Crystal  Symmetry  Theory  Remark  Result  experiment
cubic sodium chlorate  -  r2SCANh  -  lattice constant a 6.523 Å  a = 6.58 Å (G0_1 (NaClO3 type), diffraction)
Er2CdS4  Fd-3m  vdW-DF-cx  4f levels left out  calculated band gap 1.05 eV  band gap 1.8 eV (spinel)